DFT results

- hexagonal Ba3Sr3Sb2N2 (P6_3/mmc, no. 194), O at the N position, in the growth that favours it most: r2SCAN+rVV10 with HSE06 band edges (remark: further charges may be stable) defect formation energy of the +1 charge state for EF at the valence band edge -0.91 eV, defect formation energy of the 0 charge state for EF at the valence band edge 0.43 eV
- MgAuAl (P-62m): r2SCAN meta-GGA magnesium electric field gradient (EFG) asymmetry parameter 0.20
- monoclinic MnIrO4 (P2_1/c, no. 14): r2SCAN+U density of states at the Fermi level with spin-orbit coupling 0.10 per eV per atom
- CsCaIrCl6 (P312): r2SCAN+rVV10 EFG Vzz (Ir) 0.40 ×10²¹ V/m², iridium electric field gradient (EFG) asymmetry parameter 0.00, magnitude of CQ(Ir) 7.84 MHz, highest nuclear quadrupole resonance frequency of iridium 3.92 MHz
- Cu2ScGaO4 (P-3m1): r2SCAN meta-GGA h⁺ polaron eff. mass 6.3 m0
- tetragonal Cu2AuPSe4 (I-42m, no. 121): r2SCAN meta-GGA magnitude of CQ(Au) 207 MHz, highest nuclear quadrupole resonance frequency of gold 103 MHz
- Ga2Te2S (Cc): r2SCAN+rVV10 1D u_rms(Ga) at 0 K 0.046 angstrom, 1D u_rms(Te) at 0 K 0.040 angstrom, 1D u_rms(S) at 0 K 0.061 angstrom
- trigonal Rb3CaHg2F9 (P-3m1, no. 164): r2SCAN meta-GGA EFG Vzz (Hg) 0.35 ×10²¹ V/m², mercury electric field gradient (EFG) asymmetry parameter 0.00
- olivine-type Tm2ZnS4: r2SCAN meta-GGA h⁺ polaron eff. mass 0.98 m0
- SrIrAuGa2 (P4/nmm): r2SCAN meta-GGA magnitude of CQ(Ir) 137 MHz, highest nuclear quadrupole resonance frequency of iridium 68.4 MHz, EFG Vzz (Au) 15.7 ×10²¹ V/m², gold electric field gradient (EFG) asymmetry parameter 0.00, magnitude of CQ(Au) 208 MHz, highest nuclear quadrupole resonance frequency of gold 104 MHz
- rhombohedral LuBi3O6 (R-3, no. 148), F at the O position, site 18f at 0.02 0.17 0.87, in the growth that favours it most: r2SCAN with HSE06 band edges ΔHf (EF = E_VBM + Eg/2) -0.24 eV
- Mn4Ir2GaSi (P-4m2): r2SCAN + SOC Ir orbital moment for magnetization along the c axis 0.012 μB, Ir orbital moment for magnetization along the a axis -0.010 μB
- Ca2Zr3O8 (C2/m), interstitial O, in the growth that favours it most: r2SCAN with HSE06 band edges defect formation energy of the +2 charge state for EF at the valence band edge -0.23 eV, defect formation energy of the +1 charge state for EF at the valence band edge 0.80 eV
- monoclinic YAu2(SO4)4 (C2/m, no. 12): r2SCAN meta-GGA u_rms(S) along a at 298 K 0.096 angstrom, rms displacement of S along the b axis at 298 K 0.083 angstrom, r.m.s. amplitude of thermal vibration of S along the c-axis at T = 298 K 0.095 angstrom, u_rms(O) along a at 298 K 0.116 angstrom, rms displacement of O along the b axis at 298 K 0.114 angstrom, r.m.s. amplitude of thermal vibration of O along the c-axis at T = 298 K 0.120 angstrom
- Zr2Cu2Au (P4/mbm), 197Au Mössbauer spectrum: r2SCAN meta-GGA Mössbauer quadrupole splitting of gold 3.20 mm/s, EFG Vzz (Au) 30.1 ×10²¹ V/m², gold electric field gradient (EFG) asymmetry parameter 0.00
- monoclinic chromium difluoride dioxide (P2_1/c, no. 14), valence-band holes: r2SCAN + SOC (remark: The holes are so heavy that they may hop rather than move in bands, which the calculation assumes) (S²σ/τ)_max at room temperature 7.0 ×10¹⁰ W/(m K² s)
- a-Si-Al-La-O-N (cation ratio Si:Al:La = 66:26:8, N/(N+O) = 0.56): r2SCAN+U with HSE06's shift (remark: a learned potential made the glass) computed Tauc bandgap Eg 4.817 eV, optical constant n at 633 nm 1.881
- trigonal Ge2As2Te5 (P-3m1, no. 164), valence-band holes: HSE06 + SOC thermoelectric power at 900 K and a carrier density of 1e+18 cm⁻³ -34 μV/K
- tetragonal Ca2IrGa12 (P4/mmm, no. 123): r2SCAN meta-GGA magnitude of CQ(Ir) 54.0 MHz, highest nuclear quadrupole resonance frequency of iridium 27.0 MHz
- L-LiTa3O8: r2SCAN meta-GGA effective mass of the electron polaron 8.2 m0
- euclase (BeAlSiO4(OH)), at 300 K: r2SCAN meta-GGA a-axis lattice thermal conductivity 26 W/(m K), phonon thermal conductivity along b 19 W/(m K), κL along c 28 W/(m K)
- tetragonal Hf2Pt (I4/mmm, no. 139): r2SCAN meta-GGA EFG Vzz (Hf) 10.6 ×10²¹ V/m², magnitude of CQ(Hf) 864 MHz, highest nuclear quadrupole resonance frequency of hafnium 185 MHz, EFG Vzz (Pt) -19.7 ×10²¹ V/m², platinum electric field gradient (EFG) asymmetry parameter 0.00
- LaSeF(0001)/Bi2GeTe4(0001) stack: r2SCAN+rVV10 with HSE06 band edges (remark: this method missed its lab check) conduction band step from Bi2GeTe4 to LaSeF 0.86 eV
- orthorhombic AuInGeSe3 (Cmcm, no. 63), 197Au Mössbauer resonance: r2SCAN meta-GGA Mössbauer quadrupole splitting of gold -3.94 mm/s, EFG Vzz (Au) -37.0 ×10²¹ V/m², gold electric field gradient (EFG) asymmetry parameter 0.14
- Al(001)/MgF2(100): r2SCAN+rVV10 interfacial distance 2.80 angstrom
- Ba12IrAu6 (R-3): r2SCAN meta-GGA EFG Vzz (Ir) -7.10 ×10²¹ V/m², iridium electric field gradient (EFG) asymmetry parameter 0.00, magnitude of CQ(Ir) 140 MHz, highest nuclear quadrupole resonance frequency of iridium 70.0 MHz, EFG Vzz (Au) 13.6 ×10²¹ V/m², gold electric field gradient (EFG) asymmetry parameter 0.77
- α-iron disilicide: r2SCAN meta-GGA colour parameter a* -1
- orthorhombic Mg6AuGa5 (Cmmm, no. 65), 197Au Mössbauer resonance: r2SCAN meta-GGA Mössbauer quadrupole splitting of gold 0.20 mm/s
- BeS(110) with a cubic C(110) overlayer: r2SCAN+rVV10 W_sep 1.20 J/m², interfacial dipole shift 0.74 eV
- Ba3In2O6 (I4/mmm), interstitial In, in the growth that favours it most: r2SCAN with HSE06 band edges (remark: further charges may be stable) ΔHf (EF = E_VBM + Eg/2) -0.14 eV
- tetragonal Ca2IrPd3Ga4 (P-4m2, no. 115), 193Ir Mössbauer resonance: r2SCAN meta-GGA Mössbauer quadrupole splitting of iridium 2.23 mm/s, EFG Vzz (Ir) 14.4 ×10²¹ V/m², iridium electric field gradient (EFG) asymmetry parameter 0.00
- ZrTaO4 (P21/c): r2SCAN meta-GGA C15 18.0 GPa, C35 11.9 GPa